First-principles data

Cu/Ag(111) (single adatom, 1.5% biaxial compression) by transition-state theory on PBEsol with r2SCAN+rVV10's prefactor (remark: not checked against measurements) => rate per path of hopping in the easiest direction (25 °C) 8.2e+10 s⁻¹
Cu/Au(111) (single adatom, 1.5% biaxial compression) by transition-state theory on RPBE with r2SCAN+rVV10's prefactor (remark: not checked against measurements) => rate per path of hopping in the easiest direction (25 °C) 6.7e+10 s⁻¹
isolated Mn adatom on Ni(111) under 1.5% biaxial tensile strain by transition-state theory on r2SCAN+rVV10 with RPBE's prefactor (remark: not checked against measurements) => rate per path of hopping in the easiest direction (25 °C) 8.6e+10 s⁻¹
one adsorbed Y atom on an Ru(10-10) substrate by transition-state theory on PBEsol (remark: the same calculation in r2SCAN+rVV10 missed its lab check on barriers; only a scale, as the barrier is under 3 kT) => rate per path of hopping in the easiest direction (250 °C) 7.7e+10 s⁻¹, rate per path of hopping in the easiest direction (400 °C) 1.3e+11 s⁻¹
a single Ti adatom on W(211) by transition-state theory on PBEsol (remark: the same calculation in r2SCAN+rVV10 missed its lab check on barriers) => rate per path of hopping in the easiest direction (25 °C) 2400 s⁻¹, rate per path of hopping in the easiest direction (100 °C) 170000 s⁻¹, rate per path of hopping in the easiest direction (250 °C) 2.1e+07 s⁻¹, rate per path of hopping in the easiest direction (400 °C) 3.1e+08 s⁻¹
one adsorbed Cr atom on the bare (10-10) surface of AlN by transition-state theory on PBEsol with r2SCAN+rVV10's prefactor (remark: the same calculation in r2SCAN+rVV10 missed its lab check on barriers; assumes that the spin changes freely along the path; the prefactor is assumed, and may be tenfold off) => rate per path of hopping in the easiest direction (25 °C) 2.4e+09 s⁻¹, rate per path of hopping in the easiest direction (100 °C) 1.3e+10 s⁻¹, rate per path of hopping in the easiest direction (250 °C) 8.4e+10 s⁻¹, rate per path of hopping in the easiest direction (400 °C) 2.4e+11 s⁻¹
a single Ti adatom on bare NiAl(110) by transition-state theory on rev-vdW-DF2 with r2SCAN+rVV10's prefactor (remark: the same calculation in r2SCAN+rVV10 missed its lab check on barriers) => rate per path of hopping in the easiest direction (25 °C) 130000 s⁻¹, rate per path of hopping in the easiest direction (100 °C) 5e+06 s⁻¹, rate per path of hopping in the easiest direction (250 °C) 3.1e+08 s⁻¹, rate per path of hopping in the easiest direction (400 °C) 3e+09 s⁻¹
isolated W adatom on Al(111) under 1.5% biaxial tensile strain by transition-state theory on r2SCAN+rVV10 (remark: not checked against measurements; the prefactor is assumed, and may be tenfold off) => rate per path of hopping in the easiest direction (25 °C) 3.7e+06 s⁻¹, rate per path of hopping in the easiest direction (100 °C) 8.3e+07 s⁻¹, rate per path of hopping in the easiest direction (250 °C) 3.1e+09 s⁻¹, rate per path of hopping in the easiest direction (400 °C) 2.5e+10 s⁻¹
Pd adatom on clean anatase-TiO2(101), single-adatom limit by transition-state theory on rev-vdW-DF2 with r2SCAN+rVV10's prefactor (remark: the same calculation in r2SCAN+rVV10 missed its lab check on barriers) => rate per path of hopping in the easiest direction (25 °C) 3.1e+06 s⁻¹, rate per path of hopping in the easiest direction (100 °C) 6e+07 s⁻¹, rate per path of hopping in the easiest direction (250 °C) 1.8e+09 s⁻¹, rate per path of hopping in the easiest direction (400 °C) 1.2e+10 s⁻¹
one adsorbed Fe atom on an Ti(0001) substrate by transition-state theory on PBEsol (remark: the same calculation in r2SCAN+rVV10 missed its lab check on barriers; the program warned about an electronic state; functionals disagree on its spin) => rate per path of hopping in the easiest direction (25 °C) 2.4e+07 s⁻¹, rate per path of hopping in the easiest direction (100 °C) 2.5e+08 s⁻¹, rate per path of hopping in the easiest direction (250 °C) 3.5e+09 s⁻¹, rate per path of hopping in the easiest direction (400 °C) 1.5e+10 s⁻¹
one adsorbed Ge atom on an Hf(0001) substrate by transition-state theory on RPBE with PBEsol's prefactor (remark: the same calculation in r2SCAN+rVV10 missed its lab check on barriers; the slab's magnetism may be an artefact) => rate per path of hopping in the easiest direction (25 °C) 4e+07 s⁻¹, rate per path of hopping in the easiest direction (100 °C) 3.6e+08 s⁻¹, rate per path of hopping in the easiest direction (250 °C) 4.6e+09 s⁻¹, rate per path of hopping in the easiest direction (400 °C) 1.9e+10 s⁻¹
a single Cu adatom on Pt(111) under 1.5% of biaxial tension by transition-state theory on RPBE with PBEsol's prefactor (remark: not checked against measurements; only a scale, as the barrier is under 3 kT) => rate per path of hopping in the easiest direction (400 °C) 1.3e+11 s⁻¹